DFT results

HfZrSnS6 (Cm), +1% biaxial strain in the (001) plane | r²SCAN+D3(BJ) | V/N 23.2 A^3/atom
CaCdOTe (P63mc, No. 186) | DFT-PBEsol | m_e* 0.15 mₑ
Cu2CdSiS2Se2 (Fmm2, No. 42), at 2 GPa | SevenNet-l3i5 (machine-learned potential) | lowest Γ-point phonon frequency excluding acoustic modes (imaginary reported as negative) 43.99 cm-1
BaSrHf3Se8 (Cm, No. 8) | DFT-HSE06 | formation energy from the elements -1.73 eV per atom